Simulation summary

Cl-for-Se substitution in a freestanding 1T-phase SnSe2 monolayer by HSE06 (remark: a carrier spreads over the cell; such sites, shapes and spins missed their lab check) => total spin magnetization for charge state 0 1 μB, d(Cl–Sn) to the nearest neighbour at q = 0 2.82 Å, Bader charge on Cl (q = 0) -0.67 e
substrate-free HfO2 film with a thickness of 8 cation layers, cut parallel to the (101) plane of the polar Pca21 crystal, polar axis c, with 4 H2O taken up on each face per 36 Å² cell by PBEsol on r2SCAN+rVV10 geometries (remark: not checked against measurements) => total energy of the corresponding bulk phase relative to the bulk m-phase (P21/c) 60.0 meV per cation
C_i at an asymmetric Σ27 GB in bcc Mo ((1 -4 1)/(-11 -4 5), 35.4°), site ranked 64 of 67 from the most stable by a learned potential, 0.79 solute atoms per nm² by PBEsol (remark: not checked against measurements) => solute segregation energy with respect to the most stable solute site in bulk Mo (negative for attraction) -0.27 eV
hexagonal Cu3Sn in P63/mmc, r2SCAN structure by LAK + Boltzmann transport with a constant mean free path (remark: not checked against measurements) => transverse orbital magnetoresistance Δρ/ρ at Bλ = 100 T nm (averaged over three axes) 3.0 %, transverse orbital magnetoresistance Δρ/ρ at Bλ = 1000 T nm (averaged over three axes) 54 %, orbital LMR at B × MFP = 100 T nm (mean of three axes) 1.5 %, orbital LMR at B × MFP = 1000 T nm (mean of three axes) 26 %